DFT results

Within HSE06, interstitial Si in ZnTe [F-43m] (remark: a lower state may be missing; the guest may have taken a host atom's site; a further charge may be stable; this method missed its lab check) is found to have a lowest stable charge of -2 e.